Calculated properties

Crystal, Symmetry, Functional, Electron-phonon coupling λ
orthorhombic Y3Zn4Si4, No. 71, linear response in r2SCAN, 0.31